Crystal, Symmetry, Case, Theory, Remark, Result
hexagonal ZnPd3, "P63/mmc, no. 194", -, PBE, doubtful, density of states within about 0.4 eV of the Fermi level 0.863 states/eV per atom
hexagonal NiMoP, "P-62m, no. 189", -, PBEsol, -, density of states within about 0.4 eV of the Fermi level 0.654 states/eV per atom
Ge2Si4C, Cm, -, PBE+D3, -, density of states within about 0.4 eV of the Fermi level 0.061 states/eV per atom
trigonal PtSnSe4, "P-3m1, no. 164", "neutral Sn on the Se site (next to 3 Pt), 24-atom cell", rev-vdW-DF2, -, density of states within about 0.4 eV of the Fermi level 0.296 states/eV per atom
orthorhombic SnZnAg6, "Pmm2, no. 25", "neutral Sn on the Zn site, 32-atom cell", SCAN, -, density of states within about 0.4 eV of the Fermi level 0.266 states/eV per atom
orthorhombic copper diselenide, "Pnnm, no. 58", "S at the Se position, 6.25% S", PBE, -, density of states within about 0.4 eV of the Fermi level 0.490 states/eV per atom
rhombohedral ScSbSeTe2, "R3m, no. 160", "Bi at the Te position (next to 3 Sc), 1 in 14", LDA, doubtful, density of states within about 0.4 eV of the Fermi level 0.153 states/eV per atom
GeSi4C4Sn, P3m1, "B substituting for C (site 1 of 4), 1 in 12", PBEsol, -, density of states within about 0.4 eV of the Fermi level 0.078 states/eV per atom
CoPt2Ni, Cmmm, -, AM05, -, density of states within about 0.4 eV of the Fermi level 1.319 states/eV per atom; spin polarisation near the Fermi level -46.20 %; largest spin moment on one atom 1.875 μB
trigonal NbTaC, "P3m1, no. 156", -, PBE, -, density of states within about 0.4 eV of the Fermi level 0.381 states/eV per atom
rock-salt LuBi, Fm-3m, -, PBE, -, density of states within about 0.4 eV of the Fermi level 0.164 states/eV per atom
cubic PtMnSb, "F-43m, no. 216", "As at the Sb position, 1 in 8", r²SCAN, -, density of states within about 0.4 eV of the Fermi level 0.314 states/eV per atom; net spin moment of the cell 33.19 μB; largest spin moment on one atom 4.168 μB
orthorhombic HfTi2CN2, "Imm2, no. 44", -, PBEsol, -, density of states within about 0.4 eV of the Fermi level 0.340 states/eV per atom
hexagonal Mo2WTaSe8, "P-6m2, no. 187", "Sb at the Mo position, 25% Sb", PBE+D3(BJ), -, density of states within about 0.4 eV of the Fermi level 0.263 states/eV per atom
monoclinic TiGeSi, "P2, no. 3", -, r²SCAN, -, density of states within about 0.4 eV of the Fermi level 0.342 states/eV per atom
cubic ZnLi3Ag4, "Im-3m, no. 229", -, PBE+D3(BJ), -, density of states within about 0.4 eV of the Fermi level 0.296 states/eV per atom
orthorhombic Mo2TiReTe8, "Pmm2, no. 25", "neutral Te vacancy (next to 2 Mo and 1 Re), 24-atom cell", PBE, -, density of states within about 0.4 eV of the Fermi level 0.627 states/eV per atom
monoclinic NiPt4Mo2Si5, "Pm, no. 6", -, r²SCAN, -, density of states within about 0.4 eV of the Fermi level 0.433 states/eV per atom
Cu3Zr2Zn, P-3m1, -, PBEsol, -, density of states within about 0.4 eV of the Fermi level 0.645 states/eV per atom; energy of mixing from CuZr and CuZn in the Pm-3m structure -53.90 meV/atom
hexagonal Ni3Cu2La, "P6/mmm, no. 191", -, PBEsol, -, density of states within about 0.4 eV of the Fermi level 0.648 states/eV per atom; energy of mixing from LaNi5 and LaCu5 in the P6/mmm structure -30.26 meV/atom
NbWSe4, P-6m2, "neutral Nb vacancy, 54-atom cell", r²SCAN+D3(BJ), -, density of states within about 0.4 eV of the Fermi level 0.318 states/eV per atom
cubic CoVSb, "F-43m, no. 216", "W at the vanadium position, 1 in 8", vdW-DF-cx, -, density of states within about 0.4 eV of the Fermi level 0.993 states/eV per atom; spin polarisation near the Fermi level 84.63 %; net spin moment of the cell 8.997 μB; largest spin moment on one atom 1.570 μB
Ti2Sn, P63/mmc, "In substituting for Sn, 8.33% In", r²SCAN, "doubtful: the average over energy may be far from the value at the Fermi level itself, and can even change the other way", density of states within about 0.4 eV of the Fermi level 0.740 states/eV per atom
cubic Sn4Ge3C, "P-43m, no. 215", -, PBE, -, density of states within about 0.4 eV of the Fermi level 0.175 states/eV per atom; energy of mixing from SnC and SnGe in the F-43m structure 148.0 meV/atom